First-principles data

Sc2Br4ICl (Cm) was studied in r2SCAN+D3(BJ), where its electron effective mass equals 1.44 m0. Within HSE06 hybrid DFT, tetragonal Cu₂GaBSe₄ (I-4, no. 82) is found to have an electron effective mass of 0.15 m0. ScAlO3 (R3c) was studied in SG4, where its electron effective mass equals 2.72 m0. Within DFT (PBEsol), BaCuSbSe3 (P21/m) is found to have an electron effective mass of 0.25 m0.